Task: estimate the MS1 result for ordered Cd0.2Hg0.8Se0.3S0.5Te0.2 (C2, No. 5) (remark: doubtful: it includes the strain energy of another functional's geometry).
Answer: ΔEf -0.24 eV per atom

Q: What does r2SCAN+D3(BJ) give for a 2D sheet of SbSe (C2/m, No. 12) (number of layers: 1)?
A: The ΔEf is -0.06 eV per atom.

Q: What does PBEsol give for intermetallic Cd4Au4In3Sn (P-43m, No. 215)?
A: The ΔEf is -0.21 eV per atom.

Q: What does r2SCAN give for intermetallic TiPdAu (I4mm, No. 107)?
A: The ΔEf is -0.64 eV per atom.

Task: estimate the SevenNet-l3i5 (machine-learned potential) result for CsRbPdH4 (I-4m2).
Answer: ΔEf -0.27 eV per atom

Task: estimate the MS-B86bl result for ScNb2O6 (P21/c) (remark: doubtful: it includes the strain energy of another functional's geometry).
Answer: ΔEf -2.76 eV per atom

Q: What does r2SCAN give for intermetallic IrCo2Ni2Al5 (P4mm, No. 99)?
A: The ΔEf is -0.70 eV per atom.

Q: What does MACE-MPA-0 (machine-learned potential) give for manganese cobalt germanide (MnCoGe) (P-62m, No. 189)?
A: The ΔEf is -0.21 eV per atom.

Q: What does MS0 give for intermetallic W5Mo (P4/mmm, No. 123) (remark: doubtful: it includes the strain energy of another functional's geometry)?
A: The ΔEf is 0.00 eV per atom.

As measured, BiPO4 (P21/c) has a formation enthalpy of -1173 kJ/mol (monoclinic).
Q: What does PBEsol give for monazite-type BiPO4?
A: The ΔEf is -2.01 eV per atom.

Task: estimate the PET-OMat-S (machine-learned potential) result for Pt4Pd5Zn4 (I4/m).
Answer: ΔEf -0.39 eV per atom

Q: What does HSE06 give for potassium lithium hafnium selenide (K2Li2HfSe4) (C2/m, No. 12)?
A: The ΔEf is -1.47 eV per atom.

Task: estimate the PET-MAD-S 1.6 (machine-learned potential) result for intermetallic Au7CdAg2 (C2/m, No. 12).
Answer: ΔEf -0.08 eV per atom

Task: estimate the mBEEF result for BaMgS2 (Pmmn) (remark: doubtful: it includes the strain energy of another functional's geometry).
Answer: ΔEf -2.00 eV per atom

Task: estimate the SCAN result for KNaAuAsO4 (I-4, No. 82) (remark: doubtful: it includes the strain energy of another functional's geometry).
Answer: ΔEf -1.37 eV per atom

Task: estimate the LDA result for indium tin gallium fluoride (InSnGaF6) (P3, No. 143) (remark: doubtful: it includes the strain energy of another functional's geometry).
Answer: ΔEf -2.60 eV per atom